Computed values

Compound & System & Theory & Remark & Result \\
\hline
gas-phase reaction Sn(NEtMe)4 → SnH(NEtMe)3 + MeN=CHMe & - & PBE0-D3(BJ) & not checked against measurements & reaction enthalpy at 298 K 82.9 kJ/mol; reaction entropy ΔS$_r$ (298 K, 1 bar) 185 J/(mol K) \\
the gas-phase addition WOF4 + H2O → W(OH)2F4 & - & PW6B95-D3(BJ)//ωB97X-D3(BJ) & not checked against measurements & enthalpy of reaction at 298 K -21.5 kJ/mol \\
gas-phase ligand-exchange reaction InCl$_3$ + AlH(CH$_3$)$_2$ → InHCl$_2$ + Al(CH$_3$)$_2$Cl & - & PW6B95-D3(BJ)//ωB97X-D3(BJ) & not checked against measurements & enthalpy of reaction at 298 K -83.6 kJ/mol \\
the gas-phase reaction Al(MeCp)Cl2 → AlCl2 + MeCp & - & r2SCAN-D4//PBE0-D3(BJ) & not checked against measurements & reaction enthalpy at 298 K 313.6 kJ/mol \\
gas-phase reaction Al(CH3CH(CH2)CH3)2(acac) → Al(CH3CH(CH2)CH3)(CH3CHCH2)(acac) + CH3 & acac: acetylacetonate & optB88-vdW//PBE0-D3(BJ) & not checked against measurements & reaction enthalpy at 298 K 326.0 kJ/mol \\
gas-phase reaction TaI5 → TaI4 + I & - & ωB97M(2)//PBE0-D3(BJ) & not checked against measurements & reaction enthalpy at 298 K 187.3 kJ/mol \\
gas-phase reaction GeH3(NHtBu) → GeH3(NH2) + Me2C=CH2 & - & PBE0-D3(BJ) & not checked against measurements & reaction enthalpy at 298 K 68.0 kJ/mol; reaction entropy ΔS$_r$ (298 K, 1 bar) 176 J/(mol K) \\
gas-phase reaction Sc(MeCp)3 → Sc(cyclo[C(CH2)CHCHCHCH])(MeCp) + cyclo[C(CH3)CHCH2CHCH] & - & r2SCAN+rVV10//PBE0-D3(BJ) & not checked against measurements & reaction enthalpy at 298 K 197.4 kJ/mol \\